Crystal & Symmetry & Case & Method & Largest local magnetic moment (spin contribution) [μ_B] \\
\hline
B2 CoTi & Pm-3m & (110) surface, 4.2 Å film & DFT (PBE) & 0.000 \\
Ni2ZnO4 & I41/a & - & HSE06 hybrid DFT & 0.885 \\
CrTaO4 & Cmmm & (100) surface, 13.0 Å film & DFT (PBE) & 2.836 \\
HfTiV2O8 & Cm & - & HSE06 hybrid DFT & 0.789 \\